A S atom occupying an O lattice site (site 3 of 3) in gadolinium digermanate (space group C2/m, No. 12) (1 of 21 replaced) was studied in PBEsol, where its net spin moment of the cell equals 42 μB and its largest spin moment on one atom equals 6.862 μB.
Within r2SCAN, a Pd atom occupying a Ni lattice site (site 2 of 4) in IrCo5Ni4 (space group P3m1, No. 156) (x_Pd = 25%) is found to have a density of states within about 0.4 eV of the Fermi level of 0.874 states/eV per atom, a spin polarisation near the Fermi level of -56.45 %, a net spin moment of the cell of 12.38 μB and a largest spin moment on one atom of 2.132 μB.
Within SG4, ordered PtTe0.375Se0.625 (space group Cm, No. 8) (remark: doubtful: it includes the strain energy of another functional's geometry) is found to have an energy of mixing from PtTe and PtSe in the R-3m structure of -1.362 meV/atom.
A neutral Se vacancy (site 1 of 2) in Cu2FeSiSe4 (space group Fmm2) (32-atom cell, from the pure elements) was studied in HSE06 (remark: doubtful: it includes the strain energy of another functional's geometry), where its defect formation energy equals 2.6 eV.
Within HSE06, NaLuO2 (space group R-3m) (remark: doubtful: it includes the strain energy of another functional's geometry) is found to have an energy of formation of -2.9 eV per atom.
A Ge atom occupying an In lattice site (site 3 of 4) in ordered In0.5Al0.5P0.875As0.125 (space group Pm, No. 6) (1 of 8 replaced) was studied in MACE-MPA-0 (machine-learned potential), where its substitution energy equals 0.7 eV.
Within OFR2, a neutral Cu antisite on the Sn site in CuInSn (space group P4/nmm, No. 129) (24 atoms per supercell, pure elements as reference) (remark: doubtful: it includes the strain energy of another functional's geometry) is found to have a defect formation energy of 0.6 eV.
Within PBEsol+D3(BJ), K2CdGeSe2S2 (space group C2, No. 5) (remark: doubtful: it includes the strain energy of another functional's geometry) is found to have an energy of mixing from K2CdGeSe4 and K2CdGeS4 in the I-42m structure of 5.720 meV/atom.
the (0 0 1) orthorhombic lanthanum yttriate surface (space group Pnma, No. 62) (slab thickness = 11.7 Å) was studied in WC, where its ionization potential equals 4.7 eV.
Within PBEsol, a (11-20) surface slab of LaScNi2Si2 (~8 Å thick, indexed on the ordered crystal's axes) is found to have a lattice constant a of 6.995 Å, a lattice constant b of 7.125 Å, a mean distance to the nearest neighbour of 2.492 Å and a height between the outermost atoms of 6.312 Å.
Within HSE06, the (10-10) surface of Cu4Zn3Al2 (space group P-3m1) (7.2 Å film) (remark: doubtful: the cells may differ in a second way, such as a distortion that only some of them made, so their differences needn't come from the stated change) is found to have a density of states within about 0.2 eV of the Fermi level of 0.224 states/eV per atom.
the (1 1 0) HfMoSi4 surface (space group P4/mmm, No. 123) (slab thickness = 9.1 Å) was studied in PBEsol, where its calculated band gap equals 0.0 eV.